[ωB97M-V//ωB97X-D3(BJ)] gas-phase dissociation Cu(nacnac)(N2) → Cu(N2) + nacnac, nacnac: N,N'-dimethyl-2,4-pentanediiminato (remark: not checked against measurements; a ligand is only loosely held, with no true bond): D_0 = 3.96 eV